First-principles data

According to PBEsol, the (10-10) Zr<sub>3</sub>Pt<sub>2</sub>AuAl<sub>3</sub> surface (P-62m) (5.9-Å-thick slab) has a surface energy σ of 2.2 J m-2.